According to r²SCAN, CoAl [Pm-3m] (in tension along [100], other stresses relaxed) (remark: run without spin, though a magnetic state lies lower at the highest stress) has a volume change at 1% tensile strain of 0.5 %, a volume change at 2.5% tensile strain of 1.1 %, a volume change at 5% tensile strain of 2.0 %, a volume change at 7.5% tensile strain of 2.9 %, a volume change at 10% tensile strain of 3.8 % and a volume change at 12.5% tensile strain of 4.7 %.